Computed values

Compound, Symmetry, Case, Method, Remark, Result
monoclinic NbGaCa4O8, P2_1/c, "(10-1) face, NbO2 termination above Ca", DFT (r2SCAN), -, filled surface states above valence top 0.62 eV; tensile surface stress averaged over directions 0.9 N/m
Zr3Sn2Se8, C2/m, interstitial H, r²SCAN+rVV10 with HSE06 band edges, further charges may be stable, transition level above valence band (+1/-1) 0.81 eV; transition level below conduction band (+1/-1) 0.09 eV
2H-WS2, P6_3/mmc, "S(i) defect, at the allowed chemical potentials that minimize its formation energy", r²SCAN+rVV10 with HSE06 band edges, further charges may be stable, formation energy with Fermi level at valence band top (charge 0) 3.26 eV; formation energy with Fermi level at valence band top (charge -1) 5.45 eV; formation energy with Fermi level at valence band top (charge -2) 6.80 eV
quartz-type BAsO4, -, As(B) defect, r²SCAN with HSE06 band edges, further charges may be stable, emission width at 300 K (electron capture at charge +2) 0.86 eV
Cu2Cd0.5Fe0.5GeSe4, I-42m, random substitutional alloy, DFT (r2SCAN), -, mean nearest neighbour distances (Cd–Se) 2.65 Å; mean nearest neighbour distances (Fe–Se) 2.46 Å
Hf4ZrN5, I4/m, "(310) surface, ending in Hf4ZrN5 over Hf4ZrN5", DFT (r2SCAN), -, work function 2.15 eV
Gd2TiO5, Pnma, "(101) surface, ending in O over Ti", DFT (r2SCAN), -, surface energy 1.09 J/m²
tetragonal CuLiO, I4/mmm, Cu(Li) defect, r²SCAN with HSE06 band edges, -, unpaired electrons (charge +1) 1; unpaired electrons (charge 0) 0.00; unpaired electrons (charge -1) 1
L10 PtV, -, "(100) face, half a plane of Pt termination above V", DFT (r2SCAN), -, outer atoms move out from slab middle (Pt) -0.05 Å
CrW2Te2Se4, Pc, "(100) surface, ending in Se over W, Se and Se and, on the other side, ending in Te over Cr", r²SCAN+rVV10, -, mean surface energy 0.19 J/m²; cleavage energy 24.2 meV/Å²; mean tensile surface stress averaged over directions 0.0 N/m
Zn5SeS4, I-4m2, "(1110) surface, ending in Zn5SeS4 over Zn5SeS4, from the bulk band edges", DFT (r2SCAN), -, electron affinity 3.75 eV
tetragonal CoLaAsN, P4/nmm, "(101) face, AsN termination above Co", DFT (r2SCAN), -, outer atoms move out from slab middle (N) -0.55 Å; outer atoms move out from slab middle (As) 0.05 Å
hexagonal TaLiO2, P6_3/mmc, "(0001) face, half a plane of Li termination above O", DFT (r2SCAN), "The ionisation energy lies outside the usual range, so it may be wrong", surface energy 1.14 J/m²
monoclinic Ga2S3, Cc, Ga(i) defect, DD-RSH-CAM, -, transition level above valence band (+3/+1) 1.85 eV; transition level below conduction band (+3/+1) 1.67 eV; transition level above valence band (+1/0) 2.79 eV; transition level below conduction band (+1/0) 0.73 eV; transition level above valence band (0/-1) 2.79 eV; transition level below conduction band (0/-1) 0.73 eV
monoclinic ZrO2, -, Cu(Zr) defect, hybrid DFT (HSE06), further charges may be stable, zero phonon line (electron capture at charge -1) 3.93 eV; relaxation energy (electron capture at charge -1) 1.13 eV; mean phonon energy (electron capture at charge -1) 57 meV; classical barrier to nonradiative capture (electron capture at charge -1) 1.73 eV; emission peak if radiative (electron capture at charge -1) 2.80 eV; emission width at 300 K (electron capture at charge -1) 0.67 eV
orthorhombic ordered CdTe0.75Se0.25, Pmm2, H(i) defect, DD-RSH-CAM, -, transition level above valence band (+1/-1) 1.46 eV; transition level below conduction band (+1/-1) 0.32 eV
monoclinic WScN3, P2_1/m, "W(Sc) defect, in equilibrium with the competing phases the host would decompose into", r²SCAN with HSE06 band edges, -, formation energy with Fermi level in mid gap 0.39 eV
HfSnSi2O7, C2, Nb on Hf's site, r²SCAN with HSE06 band edges, -, transition level above valence band (-2/-3) 3.43 eV; transition level below conduction band (-2/-3) 0.73 eV
cubic CsGeBr3, -, "(221) face, GeBr2 termination above CsBr, from the bulk band edges", r²SCAN+rVV10, -, electron affinity 4.10 eV
low quartz (SiO2), -, Zr(Si)-F(i) complex, hybrid DFT (HSE06), Zr_Si–F_i(+1) can rearrange into a lower defect; Zr_Si–F_i can rearrange into a lower defect; the host may rearrange around Zr_Si–F_i(+1); F_i(+1) can rearrange into a lower defect; F_i can rearrange into a lower defect, binding energy (positive if they attract) (Fermi level at the valence band's top) 0.82 eV
monoclinic Mo2Ce2C3, C2/m, "(31-1) face, Mo termination above Ce2C3", DFT (r2SCAN), -, work function 3.12 eV
monoclinic Mg3MnO8B2, C2/m, "(100) face, O termination above Mg, O and B", r²SCAN+U, -, moment within spheres of topmost atoms (Mn) 2.79 μB
AlN, -, "N(i) defect, at the allowed chemical potentials that minimize its formation energy", r²SCAN with HSE06 band edges, -, formation energy with Fermi level at valence band top (charge -3) 18.91 eV
m-HfO2, -, C(O)-Nb(Hf) complex, PBE0, -, binding energy (positive if they attract) (C_O(+3) + Nb_Hf(+1) → C_O–Nb_Hf(+4)) -0.24 eV; binding energy (positive if they attract) (C_O(+2) + Nb_Hf(+1) → C_O–Nb_Hf(+3)) 0.53 eV; binding energy (positive if they attract) (C_O(+1) + Nb_Hf(+1) → C_O–Nb_Hf(+2)) 0.77 eV; binding energy (positive if they attract) (C_O(-2) + Nb_Hf(+1) → C_O–Nb_Hf(-1)) 1.72 eV; binding energy (positive if they attract) (C_O(-2) + Nb_Hf(0) → C_O–Nb_Hf(-2)) 0.49 eV; binding energy (positive if they attract) (C_O(-2) + Nb_Hf(-1) → C_O–Nb_Hf(-3)) -0.48 eV
monoclinic YOF, P2_1/c, V(Y) defect, r²SCAN with HSE06 band edges, -, emission width at 300 K (electron capture at charge -2) 0.70 eV
monoclinic ZnAgPO4, P2_1/c, "neutral V(P) defect, P-rich chemical potentials", DFT (r2SCAN), -, formation energy 12.43 eV
orthorhombic Cu3Er2RbS5, Cmcm, "(001) face, half a plane of RbCuS termination above S, from the bulk band edges", hybrid DFT (HSE06), 4f levels left out, ionization energy 4.52 eV
tetragonal BeP2, P4_12_12, "(111) face, BeP2 termination above 3 P, from the bulk band edges", hybrid DFT (HSE06), -, ionization energy 6.17 eV
hexagonal ZnSrSi, P6_3/mmc, "(0001) face, half a plane of Sr termination above ZnSi", DFT (r2SCAN), -, tensile surface stress averaged over directions -0.2 N/m
monoclinic AlSr2GeP, P2_1/m, H(i) defect, hybrid DFT (HSE06), -, transition level above valence band (+1/-1) 0.33 eV; transition level below conduction band (+1/-1) 0.36 eV
Cd2ZnS3, Imm2, "(132) surface, ending in S over Cd2ZnS, from the bulk band edges", hybrid DFT (HSE06), -, electron affinity 4.20 eV
Ti3SnO8, Immm, "(001) surface, ending in 2 O over Ti3SnO4, from the bulk band edges", DFT (r2SCAN), -, electron affinity 5.09 eV